| Crystal | Symmetry | Method | Calculated energy difference ΔE (absorption onset minus band gap) [eV] | Threshold energy for direct absorption of 10 per micrometer [eV] | Direct-transition absorption coefficient α(589 nm) [per μm] | Ideal solar conversion efficiency of a 0.5 micron thick PV cell without phonon-assisted absorption [%] |
|---|---|---|---|---|---|---|
| orthorhombic AuLaBaTeS2 | Cmcm, No. 63 | r²SCAN+rVV10 shifted to the HSE06 gap | 0.66 | 2.94 | 0.64 | 15.9 |